{"formula": "NaLiNb2O6", "sg": "R3, #146", "case": "at 6 GPa", "xc": "GGA-PBE", "change in volume [%]": -5.330}
{"formula": "Ge2SiC", "sg": "P3m1", "case": "at 0.5 GPa", "xc": "rev-vdW-DF2", "change in volume [%]": -0.941}
{"formula": "312 MAX phase Ti3C2Ge", "case": "at 3 GPa", "xc": "r²SCAN", "change in volume [%]": -1.530}
{"formula": "ScGaO3", "sg": "R32, #155", "case": "at 8 GPa", "xc": "GGA-PBE", "change in volume [%]": -3.958}
{"formula": "ordered InTe0.5Se0.5", "sg": "P4/mmm, #123", "case": "at 1.5 GPa", "xc": "r²SCAN", "change in volume [%]": -2.945}
{"formula": "AgSn2", "sg": "P6/mmm, #191", "case": "at 6 GPa", "xc": "GGA-PBE", "change in volume [%]": -8.703}
{"formula": "Zr2NO", "sg": "R-3m, #166", "case": "at 5 GPa", "xc": "GGA-PBEsol", "change in volume [%]": -2.074}
{"formula": "hexagonal Ni2In", "case": "at 2 GPa", "xc": "GGA-PBE", "change in volume [%]": -1.392}
{"formula": "Ba3Au2", "sg": "R-3, #148", "case": "at 2 GPa", "xc": "GGA-PBEsol", "change in volume [%]": -7.087}
{"formula": "CuIn2", "sg": "P-3m1, #164", "case": "at 1 GPa", "xc": "GGA-PBEsol", "change in volume [%]": -1.545}
{"formula": "FeCo2", "sg": "P-6m2", "case": "at 12 GPa", "xc": "GGA-PBEsol", "remark": "doubtful: the cells may be in different spin or electronic states, so their differences needn't come from the stated change", "change in volume [%]": -6.575}
{"formula": "α-silicon nitride", "case": "at 1.5 GPa", "xc": "GGA-PBE", "change in volume [%]": -0.672}
{"formula": "Nb4VSe8", "sg": "P63/mmc, #194", "case": "at 8 GPa", "xc": "r²SCAN", "change in volume [%]": -8.413}
{"formula": "InBP2", "sg": "R3m, #160", "case": "at 1.5 GPa", "xc": "GGA-PBEsol", "change in volume [%]": -1.803}
{"formula": "Hf3SnO8", "sg": "P-4m2", "case": "at 2 GPa", "xc": "r²SCAN", "change in volume [%]": -1.070}
{"formula": "γ-TiCu", "sg": "P4/nmm", "case": "at 5 GPa", "xc": "GGA-PBEsol", "change in volume [%]": -3.155}